At the r²SCAN+rVV10 level, an F atom (bonded to 2 Zn of the surface) of reacted NF3 (split into NO (with O from the slab, on O) and 3 × F (on Zn)) on hydroxylated wurtzite ZnO(0001), with 5.6 bridging OH per nm² (coverage 0.92 per nm²) (remark: the slab has an unscreened polarization field; other products may be lower) shows a d_min(F_ads–Zn_surf) of 2.11 Å, a longest adsorbate–surface F–Zn bond of 2.13 Å and a height relative to the topmost heavy atom of the surface before adsorption of 0.0 Å.